Simulation summary

Q: What does GGA-PBEsol give for Mo2Ru3Ag2Rh (Amm2)?
A: The formation enthalpy is 0.24 eV atom⁻¹.

Task: estimate the LDA result for Tl$_{2}$PtBr$_{2}$Cl$_{4}$ (I4/mmm) (remark: doubtful: it includes the strain energy of another functional's geometry).
Answer: formation enthalpy -0.89 eV atom⁻¹